Ta<sub>2</sub>Se<sub>5</sub> in Pmmn, no. 59 by r2SCAN+D3(BJ) → CBM effective mass 0.64 m_0
CsNa2Sb in Fm-3m by HSEsol → CBM effective mass 0.28 m_0
C4H6N4O3Se2 in P-1 by rVV10 → CBM effective mass 2.52 m_0
C3H3BrN2O3 in P21/m, -0.5% biaxial strain in the (001) plane by DFT-LDA → CBM effective mass 4.70 m_0
Zn<sub>3</sub>Mg<sub>3</sub>Se<sub>5</sub>Te in P3m1, no. 156 by DFT (PBEsol) → CBM effective mass 0.13 m_0
SbCl<sub>5</sub> in P2<sub>1</sub>/c, no. 14, under an applied pressure of 4 GPa by DFT-LDA → CBM effective mass 1.64 m_0
SnCdCl<sub>6</sub> in R-3, no. 148 by optB88-vdW → CBM effective mass 0.41 m_0
SiF<sub>4</sub> in C2/c, no. 15, (001) in-plane biaxial strain of -1% by vdW-DF-C09 → CBM effective mass 0.64 m_0
KCsTeSe in P3m1, no. 156, -1.2% uniaxial deformation along [11-20] by DFT (PBEsol) → CBM effective mass 0.29 m_0
LuAgS2 in I41md by PBEsol+D3(BJ) → CBM effective mass 0.23 m_0
Zn2Cd2S2SeTe in Amm2 by mBJ → CBM effective mass 0.21 m_0
InRb<sub>2</sub>Br<sub>4</sub>Cl in I4mm, no. 107 by MVS → CBM effective mass 0.60 m_0